Simulation summary

r2SCAN+rVV10 gives Hf2SSe3 in Pm a hole effective mass (harmonic mean over directions) of 0.290 m₀.